First-principles data

At the ωB97M-V/SMD//B3LYP-D4 with no outer waters level, the aqueous [ReO3(C2H4NO2)(H2O)] complex (distorted octahedral, singlet, ligand bound by 1 amine N and 1 carboxyl O; ligand, in any protonation state: glycinate) shows a Wiberg bond order of the Re–O(carboxyl) bond of 0.42, a Re–ligand Wiberg bond order (amine N donor) of 0.33, a Wiberg bond order, Re–oxo (minimum) of 1.51, a largest Wiberg index of the Re–oxido bonds of 1.59 and a Wiberg bond index (WBI) of the Re–water bond of 0.19.